TmAgW₂O₈ in #13
functional: r²SCAN
remark: 4f moments left out
net magnetization: 0.00 μ_B/atom